Simulation summary

r2SCAN molecular dynamics run on initially clean Si(100)-p(2×2) buckled-dimer surface with Cl at a coverage of 10.2 × 10¹⁴ cm⁻², one impact of a neutral 15 eV Ar atom, incidence normal to the surface, impact site 0.1 Å from the uppermost Si atom, passing 1.85 Å from Cl sitting 1.0 Å above the top and 0.10 Å from Si sitting at the top, target at 0 K, depths relative to the host's topmost atom, positive down (remark: one trajectory, not a mean) finished: total kinetic energy of the slab atoms after 70.7 fs = 5.32 eV, total kinetic energy of the slab atoms after 94.7 fs = 4.99 eV, total kinetic energy of the slab atoms after 118.7 fs = 5.92 eV, total kinetic energy of the slab atoms after 160.7 fs = 4.80 eV, total kinetic energy of the slab atoms after 496.7 fs = 2.92 eV